r2SCAN meta-GGA run on B19 MoRh (space group Pmma) finished: linear strain along a (%) per 1% increase in volume = 0.30, percent change in lattice parameter b per 1% change in volume = 0.34, percentage change in lattice constant c for a volume change of 1% = 0.36
r2SCAN+rVV10 run on Ag2 Hg1 I2 S1 (space group Cmc2₁) finished: linear strain along a (%) per 1% increase in volume = 0.12, percent change in lattice parameter b per 1% change in volume = 0.52, percentage change in lattice constant c for a volume change of 1% = 0.36
r2SCAN meta-GGA run on Ag2 As2 Ba1 (space group I4/mmm) finished: linear strain along a (%) per 1% increase in volume = 0.35, percentage change in lattice constant c for a volume change of 1% = 0.30
r2SCAN meta-GGA run on Ba3 Ir2 O9 (space group R-3c) finished: linear strain along a (%) per 1% increase in volume = 0.26, percentage change in lattice constant c for a volume change of 1% = 0.49
r2SCAN+U run on Fe2 Ni1 O8 P2 (space group P2₁/c) finished: linear strain along a (%) per 1% increase in volume = 0.32, percent change in lattice parameter b per 1% change in volume = 0.27, percentage change in lattice constant c for a volume change of 1% = 0.40
r2SCAN meta-GGA run on Mn1 Ni1 P1 (space group P-62m) finished: linear strain along a (%) per 1% increase in volume = 0.31, percentage change in lattice constant c for a volume change of 1% = 0.38
r2SCAN+rVV10 run on YB (space group Cmcm) finished: linear strain along a (%) per 1% increase in volume = 0.28, percent change in lattice parameter b per 1% change in volume = 0.50, percentage change in lattice constant c for a volume change of 1% = 0.22
r2SCAN meta-GGA run on C4 Co1 Sc3 (space group Immm) finished: linear strain along a (%) per 1% increase in volume = 0.35, percent change in lattice parameter b per 1% change in volume = 0.31, percentage change in lattice constant c for a volume change of 1% = 0.34
r2SCAN meta-GGA run on NiCu (space group P63/mmc) finished: linear strain along a (%) per 1% increase in volume = 0.33, percentage change in lattice constant c for a volume change of 1% = 0.34
r2SCAN meta-GGA run on monoclinic Cr₃Se₄ finished: linear strain along a (%) per 1% increase in volume = 0.42, percent change in lattice parameter b per 1% change in volume = 0.27, percentage change in lattice constant c for a volume change of 1% = 0.32
r2SCAN+rVV10 run on lead selenide (space group Cmcm) finished: linear strain along a (%) per 1% increase in volume = 0.28, percent change in lattice parameter b per 1% change in volume = 0.55, percentage change in lattice constant c for a volume change of 1% = 0.16
r2SCAN meta-GGA run on Fe1 Pt2 (space group I4/mmm) finished: linear strain along a (%) per 1% increase in volume = 0.32, percentage change in lattice constant c for a volume change of 1% = 0.35
r2SCAN meta-GGA run on D024 TiPt₃ (space group P6₃/mmc) finished: linear strain along a (%) per 1% increase in volume = 0.34, percentage change in lattice constant c for a volume change of 1% = 0.33
r2SCAN meta-GGA run on K1 Na1 Nb1 O5 Pr1 (space group P4/nmm) finished: linear strain along a (%) per 1% increase in volume = 0.25, percentage change in lattice constant c for a volume change of 1% = 0.49